First-principles data

We ran transition-state theory on rev-vdW-DF2//r²SCAN+rVV10 (no better than guessing on published processes) on the initial uptake of tricarbonyl(trimethylenemethane)ruthenium after the inhibitor methanethiol (100 Pa; a layer with a one-molecule gap in each cell wherever it stays) on clean TiN(100) versus amorphous SiO₂ with a surface OH density of 4.1 per nm² (gas-phase precursor at a pressure of 10 Pa) (remark: this method missed its lab check on sticking probabilities; first steps on ideal surfaces, not a film's selectivity; one patch of a glass that a learned potential made; the reference surface relaxed to a lower form; the slab has a lower form; this approach missed its lab check on selectivity; uptake on TiN(100) is rough) and found that its log₁₀ of the uptake selectivity ratio, TiN(100) over SiO₂, at 150 °C is -17.6.